Calculated properties

Task: estimate the GGA-PBEsol result for the Hf3Ir2RhAl3(10-10) surface [P-62m, No. 189] (18.6 Å thin film).
Answer: electronic DOS in a window of about ±0.2 eV centered on the Fermi energy 0.620 states/eV per atom

Q: What does GGA-PBEsol give for the (100) surface of Hf2Ta3VC6 [C2/m] (9.4 Å film)?
A: The electronic DOS in a window of about ±0.2 eV centered on the Fermi energy is 0.429 states/eV per atom.

Q: What does DFT-LDA give for MgZr3Ti2 [P4/mmm, No. 123]?
A: The electronic DOS in a window of about ±0.2 eV centered on the Fermi energy is 1.152 states/eV per atom.

Q: What does r2SCAN+rVV10 give for the (11-20) surface of Co3Ni [R-3m] (6.1 Å film)?
A: The electronic DOS in a window of about ±0.2 eV centered on the Fermi energy is 0.820 states/eV per atom, the near-EF spin polarization is -71.06 % and the largest atomic spin magnetic moment is 2.098 μ_B.

Task: estimate the GGA-PBEsol result for the Hf4VN4(100) surface [I4/m, No. 87] (13.8 Å thin film).
Answer: electronic DOS in a window of about ±0.2 eV centered on the Fermi energy 0.461 states/eV per atom

Q: What does GGA-PBEsol give for the Ti3Nb2Ru5(101) surface [P4/mmm, No. 123] (9.0 Å thin film)?
A: The electronic DOS in a window of about ±0.2 eV centered on the Fermi energy is 0.726 states/eV per atom.

Q: What does r²SCAN give for the SrLaPt2As2(11-20) surface [P-3m1, No. 164] (8.6 Å thin film)?
A: The electronic DOS in a window of about ±0.2 eV centered on the Fermi energy is 0.763 states/eV per atom.

Task: estimate the optPBE-vdW result for Ba2PtPdGa6 [R-3m, No. 166].
Answer: electronic DOS in a window of about ±0.2 eV centered on the Fermi energy 0.297 states/eV per atom